Calculated properties

## Sr2LaMoO6 (C2/m)
HSE06 results
calculated band gap: 1.60 eV

## Nd2GdAuO6 (P-1, No. 2)
HSE06 results
remark: 4f levels left out
calculated band gap: 3.44 eV